First-principles data

Calculations on H at the (11-23)[1-100] symmetric tilt grain boundary in hcp Ru (substituting for Ru 0.7 Å from the boundary plane, one solute atom per 0.83 nm²) with r2SCAN (remark: this method missed its lab check; the solute relaxes over 1 Å off that site) yield an energy change on moving the solute from an interstitial site in bulk Ru to the segregation site of 1.03 eV.